Calculated properties

HSE06 gives gold-site copper in AuBa2Ge3Pd4 (P-4m2) (1 out of 4) a substitutional energy of 0.31 eV.
SevenNet-0 (machine-learned potential) predicts that MgHfO3 (R-3) has a heat of formation of -3.21 eV/atom.
PBEsol gives a neutral gallium vacancy (site 5 of 5) in AsGa5N4 (R3m) (30-atom host supercell, chemical potentials taken from the elemental phases) (remark: doubtful: it relaxed to a cell whose proportions differ from the given one's by over 8%) an E_f of 3.51 eV.
HSE06 gives a neutral scandium vacancy in Cu3ScY2 (P4/mmm) (supercell of 24 atoms) a density of states N(E) averaged over approximately EF ± 0.4 eV of 0.598 states/eV per atom.
r²SCAN predicts that AuMg4Pd3 (R-3m) has an atomic volume of 16.1 Å³ per atom.
HSEsol gives the (100) facet of Ag2MgS4Si (I-42m) (film thickness 8.2 Å) a calculated lowest direct band-gap energy E_dir of 1.660 eV.
r²SCAN+D3(BJ)-ATM gives Pd2PtSn2 (Cmc21) a calculated bandgap of 0.00 eV.
TASK predicts that a 2D sheet of Br6Ca2Hg (C2/m) (2L) has an electron affinity (EA) of 4.57 eV.
PBEsol gives Zr substituting for Hf in Hf2TiNi (P4/mmm) (1 in 16) (remark: doubtful: the cells may differ in a second way, such as a distortion that only some of them made, so their differences needn't come from the stated change) a substitutional energy of 0.03 eV.
HSE12s predicts that the (010) facet of IrNiY2 (Amm2) (film thickness 5.8 Å) has a calculated bandgap of 0.00 eV.
optB86b-vdW predicts that germanium-site indium in Fe5Ge3 (P63/mcm) (1 out of 12) (remark: doubtful) has a total spin moment ms of the cell of 36.29 μB.
MS-PBEl gives Mo4TaW (Cmmm) a calculated bandgap of 0.00 eV.